Computed values

At the r²SCAN+rVV10 level, Ti6N2O (space group P-31m) shows a DOS near E_F (about ±0.2 eV) of 0.731 states/eV per atom. At the r²SCAN level, PtHf (space group #11) shows a DOS near E_F (about ±0.2 eV) of 0.436 states/eV per atom, an average v_F of 4.319 10⁵ m/s, a direction-averaged ω_p of 4.072 eV and an orientationally averaged ρλ figure of merit of 17.19 10⁻¹⁶ Ω m². According to GGA-PBEsol, InRuZr₂ (space group #123) (at a pressure of 16 GPa) has a DOS near E_F (about ±0.2 eV) of 0.761 states/eV per atom and an average v_F of 2.798 10⁵ m/s. According to AM05, Mo₄NbSi (space group #38) has a DOS near E_F (about ±0.2 eV) of 0.828 states/eV per atom. According to r²SCAN+SOC, A15 IrNb₃ has a DOS near E_F (about ±0.2 eV) of 0.572 states/eV per atom. According to LDA, Al₂La₂Te (space group #166) has a DOS near E_F (about ±0.2 eV) of 0.418 states/eV per atom. At the r²SCAN level, InLi₂ (space group #63) shows a DOS near E_F (about ±0.2 eV) of 0.253 states/eV per atom, a direction-averaged ω_p of 5.423 eV and an orientationally averaged ρλ figure of merit of 15.74 10⁻¹⁶ Ω m². At the GGA-PBEsol level, L21 Co₂FeGe (uniaxial strain ε = +2.4% along [110]) shows a DOS near E_F (about ±0.2 eV) of 1.127 states/eV per atom, an average v_F of 2.156 10⁵ m/s, an electron spin polarization in an energy window around E_F of -66.12 %, a maximum local spin moment of 2.800 μ_B, a strain energy per atom of 4.295 meV per atom and a uniaxial stress σ (positive in tension) of 4.990 GPa. According to rVV10, TiHf₂Se₆ (space group #164) (in the Hf₂TiS₆ lattice) has a DOS near E_F (about ±0.2 eV) of 0.210 states/eV per atom. At the r²SCAN+SOC level, GaPtZr (space group #194) (uniaxial strain ε = -0.75% along [112̄0]) shows a DOS near E_F (about ±0.2 eV) of 0.593 states/eV per atom, a strain energy per atom of 0.650 meV per atom and a uniaxial stress σ (positive in tension) of -1.585 GPa. According to r²SCAN, Ru₂LaGeP (space group #107) ((001) in-plane biaxial strain of +1%) has a DOS near E_F (about ±0.2 eV) of 0.409 states/eV per atom, a strain energy per atom of 3.300 meV per atom and a mean biaxial stress (tension positive) of 2.987 GPa. According to LDA, Cu₄ScMg (space group #216) has a DOS near E_F (about ±0.2 eV) of 0.519 states/eV per atom.